Calculated properties

A complex of interstitial O and a Si-for-Zr substitution in monoclinic zirconium(IV) oxide (charge -1, spin 1/2, about C1 symmetry, nucleus: O with 4 Zr at 2.15 to 2.26 Å and 1 O at 2.37 Å, 3.95 Å from the atom with the most spin) was studied in r²SCAN on HSE06 geometries (remark: this charge is never the stable one; in a test radical the isotropic part was over 25% off the all-electron value), where its ¹⁷O isotropic hyperfine coupling constant equals -5.91 MHz and its anisotropic part b of the ¹⁷O hyperfine interaction (A∥ = a_iso + 2b) equals -3.13 MHz. A complex of a Zr-for-Hf substitution and a Ca-for-Hf substitution in m-hafnium(IV) oxide (charge -1, spin 1/2, about C1 symmetry, nucleus: O with 2 Hf at 2.04 to 2.12 Å, 1 O at 2.13 Å and 1 Ca at 2.36 Å, with the most spin) was studied in r²SCAN on HSE06 geometries (remark: this charge is never the stable one; in a test radical the isotropic part was over 25% off the all-electron value), where its ¹⁷O isotropic hyperfine coupling constant equals -78.1 MHz and its anisotropic part b of the ¹⁷O hyperfine interaction (A∥ = a_iso + 2b) equals -92.2 MHz. C on O's site next to Zn on Al's site in α-Al2O3 (R-3c) (charge -1, spin 1, about C1 symmetry, nucleus: O with 3 Al at 1.82 to 1.93 Å and 1 Zn at 1.96 Å, 2.88 Å from the atom with the most spin) was studied in DD-PBE0 on HSE06 geometries, where its ¹⁷O isotropic hyperfine coupling constant equals -14.4 MHz, its anisotropic part b of the ¹⁷O hyperfine interaction (A∥ = a_iso + 2b) equals -2.88 MHz, its ¹⁷O CQ equals 2.22 MHz and its Voronoi spin population of the atom equals 0.037 electrons.